[HSE06 on r2SCAN geometries] germanium (Ge) (space group Fd-3m), ordered alloy with carbon at a site fraction x = 1/16 on the germanium sublattice, neutral Ge15C cell of symmetry F-43m, in tension along [111], other stresses relaxed (remark: on a coarse k-mesh that may miss the band edges): HOMO–LUMO gap at the maximum r2SCAN stress (zero if the dopant introduces carriers) = 0.00 eV